DFT results

crystal & system & theory & remark & d33,eff of a clamped film along the film normal [pm/V] \\
\hline
wurtzite-structure AlN containing 16.7 at.% zinc and 16.7 at.% titanium relative to total cations & (0001) film, equibiaxial strain -2%, one SQS realization (Al₃₂Zn₈Ti₈N₄₈), single polarization domain & PBEsol & the same calculation in r2SCAN+rVV10 missed its lab check & 3.51 \\
wurtzite-type AlN containing Zr at 6.25% of cation sites and charge-balancing cation vacancies at 2.08% of cation sites & (0001) film, equibiaxial strain +1%, one SQS realization (Al₄₄Zr₃N₄₈), single polarization domain & r2SCAN & the same calculation in r2SCAN+rVV10 missed its lab check & 7.50 \\
polar orthorhombic (Pca21) Hf0.5Zr0.5O2 & (001) film at 0% biaxial strain, one quasi-random Hf16Zr16O64 cell, single domain, axis 1 the long one and 3 along the polarization as counted from fluorite & r2SCAN+rVV10 & not checked against measurements & -3.88 \\
polar orthorhombic (Pca21) HfO₂ & (001) film, equibiaxial strain -2%, single domain, long axis labelled 1, polarization axis labelled 3 with its sense taken from the fluorite parent & PBEsol & not checked against measurements & -1.77 \\
wurtzite-structure GaN containing 16.7 at.% calcium and 16.7 at.% silicon relative to total cations & (0001) film, equibiaxial strain +2%, one SQS realization (Ga₃₂Ca₈Si₈N₄₈), single polarization domain & r2SCAN+rVV10 & this method missed its lab check & 4.15 \\
wurtzite Al0.75Sc0.25N with B on 8.33% of the cation sites & (0001) film at -1% biaxial strain, one quasi-random Al32Sc12B4N48 cell, single domain & r2SCAN & the same calculation in r2SCAN+rVV10 missed its lab check & 6.91 \\
Ba-doped polar orthorhombic HfO₂ (Pca2₁) with Ba on 3.12% of cation sites and charge-compensating vacancies on 1.56% of O sites & (001) film, +1% biaxial strain, Hf₃₁BaO₆₃ SQS cell, single domain, axis 1 = long axis, axis 3 ∥ P (fluorite reference) & r2SCAN+rVV10 & not checked against measurements & -4.66 \\
polar orthorhombic (Pca21) ZrO2 with Al on 6.25% of the cation sites and compensating vacancies on 1.56% of the O sites & (001) film at 0% biaxial strain, one quasi-random Zr30Al2O63 cell, single domain, axis 1 the long one and 3 along the polarization as counted from fluorite & r2SCAN+rVV10 & not checked against measurements & -3.79 \\